compound; space group; functional; remark; net magnetic moment [μB per atom]
Mn₃AsSe₂; Immm, No. 71; r2SCAN; the magnetic order is undecided; 0.00
Sr3MnAsF5; R3m; r2SCAN+U; -; 0.00